Simulation summary

Crystal, Space group, System, Functional, Total magnetic moment per atom [μB per atom]
Ba3FeSn2O9, P-3m1, at 2.5 GPa, sX-LDA, 0.27
CrSn2O6, #136, -0.8% uniaxial strain along [110], v2-sregTM, 0.22